First-principles data

Cr2 S6 Ta1 in C2/m, monoclinic by r²SCAN+rVV10 → monolayer thickness between outermost atomic centers 2.94 angstrom, lattice strain on going from bulk to free-standing monolayer 0.0 %, interlayer spacing in the crystal 5.95 angstrom, shortest interlayer contact distance d_min 3.54 angstrom
Ba2 Ge1 Ir2 Si1 in P4mm, tetragonal by r²SCAN+rVV10 → monolayer thickness between outermost atomic centers 5.61 angstrom, lattice strain on going from bulk to free-standing monolayer 0.0 %, interlayer spacing in the crystal 9.73 angstrom, shortest interlayer contact distance d_min 4.97 angstrom
Ga1 Rh1 Se3 in P21/m, monoclinic by r²SCAN+rVV10 → monolayer thickness between outermost atomic centers 6.83 angstrom, interlayer spacing in the crystal 9.57 angstrom, shortest interlayer contact distance d_min 3.68 angstrom
BaRuB in P4/nmm by r²SCAN+rVV10 → monolayer thickness between outermost atomic centers 5.14 angstrom, lattice strain on going from bulk to free-standing monolayer -0.5 %, interlayer spacing in the crystal 9.24 angstrom, shortest interlayer contact distance d_min 4.99 angstrom
Nb2 Se3 in C2/m, monoclinic by r²SCAN+rVV10 → monolayer thickness between outermost atomic centers 4.70 angstrom, lattice strain on going from bulk to free-standing monolayer 0.0 %, interlayer spacing in the crystal 6.70 angstrom, shortest interlayer contact distance d_min 3.60 angstrom
Br1 H1 I1 Np1 in R3m, rhombohedral by r²SCAN+rVV10 → monolayer thickness between outermost atomic centers 4.11 angstrom, lattice strain on going from bulk to free-standing monolayer 0.0 %, interlayer spacing in the crystal 7.40 angstrom, shortest interlayer contact distance d_min 4.03 angstrom
indium monoselenide in R3m, rhombohedral by r²SCAN+rVV10 → monolayer thickness between outermost atomic centers 5.34 angstrom, lattice strain on going from bulk to free-standing monolayer -0.3 %, interlayer spacing in the crystal 8.42 angstrom, shortest interlayer contact distance d_min 3.87 angstrom
aluminum oxychloride in Pmmn, orthorhombic by r²SCAN+rVV10 → monolayer thickness between outermost atomic centers 4.99 angstrom, lattice strain on going from bulk to free-standing monolayer 0.0 %, interlayer spacing in the crystal 7.79 angstrom, shortest interlayer contact distance d_min 3.68 angstrom
Co2 La6 Pt1 in P-31m, trigonal by r²SCAN+rVV10 → monolayer thickness between outermost atomic centers 2.86 angstrom, lattice strain on going from bulk to free-standing monolayer 1.8 %, interlayer spacing in the crystal 6.66 angstrom, shortest interlayer contact distance d_min 4.21 angstrom
Ba2 Pt1 in P-3m1, trigonal by r²SCAN+rVV10 → monolayer thickness between outermost atomic centers 3.28 angstrom, lattice strain on going from bulk to free-standing monolayer 0.5 %, interlayer spacing in the crystal 7.51 angstrom, shortest interlayer contact distance d_min 4.91 angstrom
Cu1 Nb2 S4 in P3m1, trigonal by r²SCAN+rVV10 → monolayer thickness between outermost atomic centers 9.62 angstrom, lattice strain on going from bulk to free-standing monolayer 0.0 %, interlayer spacing in the crystal 12.65 angstrom, shortest interlayer contact distance d_min 3.60 angstrom
C7H6CuN4 in Cmcm, orthorhombic by r²SCAN+rVV10 → monolayer thickness between outermost atomic centers 6.89 angstrom, interlayer spacing in the crystal 5.87 angstrom, shortest interlayer contact distance d_min 2.63 angstrom
samarium oxybromide in P4/nmm, tetragonal by r²SCAN+rVV10 → monolayer thickness between outermost atomic centers 5.64 angstrom, lattice strain on going from bulk to free-standing monolayer -0.9 %, interlayer spacing in the crystal 7.91 angstrom, shortest interlayer contact distance d_min 3.69 angstrom
S3 Se1 V1 Y1 in P-1, triclinic by r²SCAN+rVV10 → monolayer thickness between outermost atomic centers 5.51 angstrom, interlayer spacing in the crystal 6.98 angstrom, shortest interlayer contact distance d_min 3.51 angstrom
Cl3 O1 Sc2 in C2/m, monoclinic by r²SCAN+rVV10 → monolayer thickness between outermost atomic centers 5.12 angstrom, interlayer spacing in the crystal 7.38 angstrom, shortest interlayer contact distance d_min 3.38 angstrom
Ca2Ga2Se2S3 in P-3m1 by r²SCAN+rVV10 → monolayer thickness between outermost atomic centers 12.89 angstrom, lattice strain on going from bulk to free-standing monolayer 0.0 %, interlayer spacing in the crystal 16.14 angstrom, shortest interlayer contact distance d_min 3.97 angstrom